* 4H-silicon carbide (P6₃mc, hexagonal), O at an interstitial site neighboring O at an interstitial site: HSE06 hybrid DFT (remark: O_i–O_i(+2) can rearrange into a lower defect) transition level above valence band (+2/0) 0.53 eV, transition level below conduction band (+2/0) 2.61 eV
* Li₃NbO₄ (lithium orthoniobate) (I-43m, cubic), W-on-Nb substitution: DD-RSH-CAM transition level above valence band (+1/0) 5.08 eV, transition level below conduction band (+1/0) 2.29 eV, transition level above valence band (0/-1) 6.04 eV, transition level below conduction band (0/-1) 1.33 eV
* α-Mg3Bi2 (P-3m1), Co on Mg's site, site 2d at 1/3 2/3 0.37: HSE06 hybrid DFT transition level above valence band (0/-1) 0.09 eV, transition level below conduction band (0/-1) 0.15 eV
* Cu₂ScInO₄ (P-3m1, trigonal), Cu on the Sc site: HSE06 hybrid DFT (remark: further charges may be stable) transition level above valence band (0/-1) 0.19 eV, transition level below conduction band (0/-1) 1.92 eV
* ScGeSbO₆ (P4₂nm, tetragonal), vacancy on the Sb sublattice: r²SCAN with HSE06 band edges transition level above valence band (-4/-5) 2.78 eV, transition level below conduction band (-4/-5) 1.01 eV
* ordered Rb₀.₅Na₀.₅ZnP (P-3m1, trigonal), vacancy on the Zn sublattice: HSE06 hybrid DFT transition level above valence band (+2/-1) 0.37 eV, transition level below conduction band (+2/-1) 1.24 eV, transition level above valence band (-1/-2) 0.88 eV, transition level below conduction band (-1/-2) 0.73 eV
* Y2MgSe4 (Fd-3m), Mg on Y's site: r²SCAN+rVV10 with HSE06 band edges (remark: further charges may be stable) transition level above valence band (0/-1) 0.43 eV, transition level below conduction band (0/-1) 1.74 eV
* SrSc₂(SeO₃)₄ (P-1, triclinic), interstitial Sr: r²SCAN with HSE06 band edges (remark: further charges may be stable) transition level above valence band (+2/0) 3.23 eV, transition level below conduction band (+2/0) 2.40 eV
* LaYZn₂As₂O₂ (P4mm, tetragonal), Cr-on-Zn substitution: r²SCAN with HSE06 band edges (remark: further charges may be stable) transition level above valence band (+1/0) 0.35 eV, transition level below conduction band (+1/0) 1.23 eV, transition level above valence band (0/-1) 0.54 eV, transition level below conduction band (0/-1) 1.03 eV
* Sr₃GaN₃ (P6₃/m, hexagonal), H at an interstitial site: HSE06 hybrid DFT transition level above valence band (+1/0) 1.41 eV, transition level below conduction band (+1/0) 0.02 eV
* Li4GeO4 (Cmcm), Fe on Li's site, site 8g at 0.15 0.27 0.25: r²SCAN with HSE06 band edges transition level above valence band (+2/+1) 1.91 eV, transition level below conduction band (+2/+1) 4.28 eV, transition level above valence band (+1/0) 4.49 eV, transition level below conduction band (+1/0) 1.71 eV, transition level above valence band (0/-1) 5.62 eV, transition level below conduction band (0/-1) 0.57 eV
* 2H-molybdenum disulphide, O-on-S substitution neighboring a C-on-S substitution: r2SCAN meta-GGA (remark: C_S–O_S(0) has its parts in two layers; C_S–O_S(-1) has its parts in two layers) transition level above valence band (0/-1) 0.41 eV
* stannite CuZn₂GaSe₄ (I-42m, tetragonal), F-on-Se substitution: r²SCAN with HSE06 band edges transition level above valence band (+1/-1) 1.32 eV, transition level below conduction band (+1/-1) 0.48 eV
* ordered Ge₀.₅Si₀.₅O₂ (P3₁21, trigonal), Cl-on-O substitution, 6c position, (x, y, z) = (0.13, 0.72, 0.79): r²SCAN with HSE06 band edges transition level above valence band (+1/0) 4.64 eV, transition level below conduction band (+1/0) 1.86 eV, transition level above valence band (0/-1) 4.89 eV, transition level below conduction band (0/-1) 1.61 eV
* monoclinic hafnia, Mg-on-Hf substitution neighboring a Ca-on-Hf substitution: PBE0 (remark: the host may rearrange around Ca_Hf–Mg_Hf(-2); Ca_Hf–Mg_Hf(-4) may not be converged) transition level above valence band (-2/-4) 2.45 eV
* CaAs₂O₆ (P-31m, trigonal), interstitial As: HSE06 hybrid DFT transition level above valence band (0/-1) 5.06 eV, transition level below conduction band (0/-1) 0.65 eV
* K₂MgH₄ (I4/mmm, tetragonal), Na-on-K substitution: HSE06 hybrid DFT transition level above valence band (+2/0) 1.20 eV, transition level below conduction band (+2/0) 3.32 eV, transition level above valence band (0/-1) 4.47 eV, transition level below conduction band (0/-1) 0.04 eV
* A-type lanthana, Al-on-La substitution neighboring an Al-on-La substitution: HSE06 hybrid DFT (remark: some electrons of Al_La–Al_La(-2) may be the host's own) transition level above valence band (0/-2) 4.97 eV, transition level below conduction band (0/-2) 0.34 eV
* beta-calcium tetraborate, C-on-O substitution, at (0.23, 0.86, 0.66) on the 4b Wyckoff position: HSE06 hybrid DFT (remark: further charges may be stable) transition level above valence band (0/-1) 3.02 eV, transition level below conduction band (0/-1) 5.57 eV, transition level above valence band (-1/-2) 5.09 eV, transition level below conduction band (-1/-2) 3.49 eV
* BiIn₂GaS₆ (P2₁/m, monoclinic), vanadium-on-Ga substitution: HSE06 hybrid DFT transition level above valence band (+2/+1) 0.52 eV, transition level below conduction band (+2/+1) 2.20 eV, transition level above valence band (+1/0) 0.74 eV, transition level below conduction band (+1/0) 1.98 eV, transition level above valence band (0/-1) 2.31 eV, transition level below conduction band (0/-1) 0.41 eV
* Ti3O3N2 (Cmcm), C on O's site, site 4c at 0 0.75 0.25: HSE06 hybrid DFT (remark: further charges may be stable) transition level above valence band (+4/-2) 1.87 eV, transition level below conduction band (+4/-2) 0.86 eV
* ordered Mg₀.₅Cd₀.₅SiP₂ (I-4, tetragonal), vacancy on the Mg sublattice: DD-RSH-CAM (remark: further charges may be stable) transition level above valence band (-1/-2) 0.98 eV, transition level below conduction band (-1/-2) 1.23 eV
* t-zirconium dioxide, W-on-Zr substitution: HSE06 hybrid DFT transition level above valence band (-3/-4) 5.21 eV, transition level below conduction band (-3/-4) 0.51 eV
* SrCuScS₃ (Cmcm, orthorhombic), N-on-S substitution, 4c position, (x, y, z) = (0, 0.93, 0.25): DD-RSH-CAM transition level above valence band (+2/-1) 0.42 eV, transition level below conduction band (+2/-1) 1.97 eV